DFT results

1. Si2ON2 (Pnma): r2SCAN shear modulus G 70 GPa, Young's modulus 150 GPa; vs expt.: Si2ON2 (Cmc21): shear modulus 100 GPa (ceramic, extrapolated to zero porosity, MgO additive, ultrasonic phase comparison), Young's modulus 220 GPa (ceramic, hot-pressed)